DFT results

## diamond cubic Si (Fd-3m), Bi on Si's site next to Pt on Si's site, charge 0, spin 1/2, about Cs symmetry, nucleus: Pt with 3 Si at 2.31 to 2.33 Å and 1 Bi at 2.65 Å, part of the defect and with the most spin
r²SCAN on HSE06 geometries results
remark: transition-metal guests' couplings missed their lab check; the ground state is unsure; the orbital term is left out, and may be large; in a test radical the isotropic part was over 25% off the all-electron value
axial ¹⁹⁵Pt hyperfine coupling b (A∥ = a + 2b): 117 MHz